Task: estimate the r²SCAN result for a Ga atom (bonded to 4 O; 3.47 Å from the defect) at interstitial H (charge +1; as a hydroxyl; nearest metals Zn at 2.5 Å, Zn at 2.6 Å, In at 2.7 Å, Zn at 2.9 Å and Zn at 3.0 Å) in amorphous phase of InGaZnO4 (3 K/ps quench) (remark: such values missed their lab check; a learned potential made the glass; the sign means little, as η is near 1).
Answer: NQCC C_Q for Ga-71 16.3 MHz and asymmetry ηQ of the quadrupole coupling tensor 0.98